At the DFT-r2SCAN level, tetragonal Zn₅Nb (space group P4/mmm) shows a bulk elastic modulus of 117 GPa.